compound  symmetry  case  theory  remark  result
SiO₂ on strained Si₀.₇₅Ge₀.₂₅(110), lattice-matched in-plane to Si  -  Si dangling bond (backed by three Si, a centre of the Pb family) near the interface, 0.7 Å into the Si0.75Ge0.25 from interface 2, total charge 0, reaction: Si-H → bare Si + H in a nearby bond  HISS  one path at one site in one model; the same calculation in HSE06 missed its lab check  energy barrier from the initial state to the transition state 3.04 eV; reverse barrier 0.83 eV; reaction energy 2.21 eV
anatase (titanium(IV) oxide)  -  titanium-site beryllium  r2SCAN meta-GGA  this charge state isn't settled  nearest-neighbor Be-O distance (charge state +4) 1.53 Å; Be dopant offset from the lattice site at q = +4 0.80 Å; nearest-neighbor Be-O distance (charge state +1) 1.59 Å; Be dopant offset from the lattice site at q = +1 0.70 Å
InGaZnO₄ (amorphous)  -  O atom (neighbours Ga at 1.91 Å (which has 5 O), Zn at 1.91 Å (4 O), Ga at 1.92 Å (4 O); 3.11 Å from the defect) at an O vacancy (charge +1; the missing O was bonded to 1 In, 1 Ga and 2 Zn; nearest metals Zn at 1.6 Å, Ga at 1.9 Å, Zn at 2.3 Å, In at 3.0 Å and Ga at 3.2 Å)  LAK on r2SCAN geometries  not checked against measurements; a learned potential made the glass; the structure isn't a minimum in HSE06; this form is never the stable one in HSE06  ¹⁷O isotropic hyperfine coupling constant -70.0 MHz; smallest-magnitude principal value of the ¹⁷O hyperfine tensor -54.0 MHz; ¹⁷O HFC tensor principal value of intermediate magnitude -54.0 MHz; largest-magnitude principal value of the ¹⁷O hyperfine tensor -103 MHz
dangling bond on an As atom back-bonded to one As, one Ga and one In, near the interface between Al₂O₃ and In₀.₅Ga₀.₅As(001) terminated by As  -  1.3 Å into the In0.5Ga0.5As from interface 1, the upper As-terminated (001) face of In0.5Ga0.5As against Al2O3, total charge 0, reaction: As-H + HF → As-F + H2  RPBE  one path at one site in one model; an end point may not be fully relaxed; the path dips below its start; not checked against measurements  initial state (IS) energy with the noninteracting neutral passivated defect and HF gas molecule as the reference 0.44 eV
gaseous LuBr  -  name: lutetium monobromide  ωB97M-V without VV10//ωB97X-D3(BJ)  -  permanent dipole moment 2.81 D
an extra Ag atom in amorphous Na2Si2O5  -  charge +2, Fermi level at mid-gap, mean over cells' lowest sites  PBEsol on r2SCAN geometries  not checked against measurements; a learned potential made the glass  dissolution energy relative to bulk Ag 3.84 eV; dissolution energy with respect to a free Ag atom 0.75 eV
single Pt atom on freestanding 1H-WSe₂ monolayer with two adjacent Se vacancies in the top Se layer  -  -  RPBE on r2SCAN+rVV10 geometries  the same calculation in r2SCAN+rVV10 missed its lab check  E_ads at the most favorable site, referenced to the isolated atom, positive for binding 4.85 eV; ΔE at the most stable site, relative to an adatom on the defect-free sheet -3.11 eV
Si (elemental silicon)  -  oxygen–indium complex (Oᵢ–In_Si), charge 0, Cs symmetry, local vibrational mode: the highest of 2, an asymmetric Si-O-Si stretch  PBEsol at r2SCAN's lattice  -  harmonic frequency calculated in the 64-atom host supercell with one k-point 1002 cm^-1
a 2-atom Sb cluster on α-cristobalite SiO2(101) with 4.9 F per nm²  -  unreacted with the surface  GGA-PBEsol  the same calculation in r2SCAN+rVV10 missed its lab check  energy of the heaped or upright form less the flat-lying form 0.01 eV
wurtzite GaN  P63mc  vacancy of Ga, charge 0, spin 3/2, about C3v symmetry, nucleus: Ga with 4 N at 1.92 to 1.95 Å, 1.92 Å from the atom with the most spin, mean of 3 alike  HSE06 hybrid DFT  the isotropic part lacks core polarization  gallium-69 contact hyperfine constant -29.4 MHz; axial hyperfine coupling constant b of ⁶⁹Ga (with A∥ = a + 2b) 0.99 MHz
Al(C₂H₅)₂* dissociation into Al(C₂H₅)* and C₂H₅* on the Al/Ir-terminated IrAl(110) surface  -  -  harmonic transition-state theory on rev-vdW-DF2  this method missed its lab check on barriers  log10 k_fwd (s⁻¹) at 200 °C 9.4; log10 k_fwd (s⁻¹) at 300 °C 10.0; log10 k_fwd (s⁻¹) at 400 °C 10.5; log10 of the reverse rate constant in s⁻¹ at 300 °C, per site at unit coverages 5.8
SiClF on Co/Si-terminated CoSi₂(110)  -  -  RPBE//rev-vdW-DF2  the same calculation in rev-vdW-DF2 missed its lab check  ΔE_form (ref. HF(g), SiH₄(g), HCl(g), H₂(g)) -2.01 eV
AsO₄³⁻ (aq)  -  tetrahedral, singlet  B3LYP-D4/C-PCM with 12 explicit outer waters  -  average As=O bond length 1.710 Å; average number of solute–outer water hydrogen bonds with the solute as donor 0.0; ⟨n_HB⟩ accepted from outer-shell waters 10.7
reaction RuCp2* → Ru(cyclo[CCHCHCHCH])(Cp)* + H* on Al-terminated RuAl(100) precovered with 22.3 Ru per nm²  -  1.61 nm² cell  RPBE//rev-vdW-DF2  it may split as it lands; the barrier may be far too high, as the path may not begin at the reactant's lowest pose; the program warned about an electronic state; the search may have missed a lower arrangement of the layer  activation energy (E_a) relative to the adsorbed reactant state 1.36 eV
F atom elimination from IrH₂F₂ upon gas-phase electron capture to leave the IrH₂F⁻ anion  -  -  B2GP-PLYP-D3(BJ)//ωB97X-D3(BJ)  not checked against measurements  thermodynamic energy threshold E_thr at 0 K 1.75 eV
O* + NH₂* → OH* + NH* on Al-terminated Al₃Ti(110)  -  -  r2SCAN+rVV10//rev-vdW-DF2  the same calculation in rev-vdW-DF2 missed its lab check  energy barrier measured from the isolated adsorbed reactants 0.87 eV
free-standing α-Al₂O₃(0001) slab (corundum, R3̄c) with 8 cation layers  -  indexed on a 4.8 × 4.8 × 13.0 Å cell, with 3 H2O taken up on each face per 20 Å² cell  one-shot HSE06 on r2SCAN+rVV10 orbitals and geometries  not checked against measurements; sensitive to the arrangement of H  ionisation potential shift relative to the clean slab (measured from the bulk valence band maximum, averaged over the two faces) -1.06 eV
AlH(N(CH₃)₂) adsorbed on Al/Rh-terminated RhAl(110)  -  -  rev-vdW-DF2  -  minimum adsorbate–surface Al–Rh distance 2.40 Å; shortest adsorbate-surface Al-Al bond length 2.91 Å; minimum adsorbate–surface H–Rh distance 1.65 Å; Al–N bond distance in the adsorbate 1.78 Å; longest carbon-nitrogen bond length in the adsorbate 1.46 Å; Al–H bond distance in the adsorbate 2.01 Å
IrBr₃ (iridium tribromide)  C2/m  -  RPBE//rev-vdW-DF2  not checked against measurements; has imaginary modes  Gibbs formation energy at 200 °C under 1 bar Br₂, from solid Ir, harmonic phonons 0.076 eV/atom; Gibbs formation energy at 300 °C under 1 bar Br₂, from solid Ir, harmonic phonons 0.139 eV/atom; Gibbs formation energy at 400 °C under 1 bar Br₂, from solid Ir, harmonic phonons 0.201 eV/atom
(404̄1) twin in WC-type MoP  -  -  GGA-PBEsol  not checked against measurements; the cut leaves faces that lie above the crystal's plain ones  ideal work of separation 3.76 J m-2
the aqueous equilibrium [Cd(H2O)7]²⁺ + H2PO4⁻ ⇌ [Cd(H2PO4)(H2O)5]⁺ + 2 H2O  -  ligand, in any protonation state: phosphate  PBE0-D3(BJ)/SMD//B3LYP-D4 with 12 explicit outer waters  the same calculation in ωB97M-V/SMD missed its lab check; the method's mean absolute error on like measurements is 2.2 log units  log K for binding at 25 °C 5.1
amorphous In-Ga-Sn-Zn oxide (In:Ga:Sn:Zn = 2:1:1:2)  -  -  r2SCAN meta-GGA  a learned potential made the glass; not checked against measurements  3-fold coordinated O fraction 41 %; 4-fold coordinated O fraction 58 %; 5-fold coordinated O fraction 1 %
the gas-phase reaction HfCpCl3 + HOSiH2OSiH2OH → Hf(OSiH2OSiH2OH)CpCl2 + HCl  -  second reactant: a molecular model of a pair of neighbouring silanols; surface modeled: silica  ωB97M-V//ωB97X-D3(BJ)  not checked against measurements  298 K reaction enthalpy -20.4 kJ/mol; Gibbs free energy of reaction at 100 °C and 1 bar 2.1 kJ/mol; Gibbs free energy of reaction at 200 °C and 1 bar 8.8 kJ/mol; Gibbs free energy of reaction at 300 °C and 1 bar 15.6 kJ/mol; Gibbs free energy of reaction at 400 °C and 1 bar 22.5 kJ/mol
amorphous In-Zn mixed oxide with a molar In-to-Zn ratio of 1:1  -  Zn atom (bonded to 3 O and 1 H; to 5 O without the defect; 1.76 Å from the defect) at an O vacancy holding one H (charge +1; as H on metal; the missing O was bonded to 1 In and 3 Zn; nearest metals Zn at 1.9 Å, Zn at 2.0 Å, Zn at 2.1 Å, Zn at 2.7 Å and In at 3.0 Å)  r2SCAN meta-GGA  such values missed their lab check; a learned potential made the glass; includes a lasting rearrangement of the glass  ⁶⁷Zn C_Q 16.8 MHz; asymmetry parameter η of the electric field gradient tensor 0.32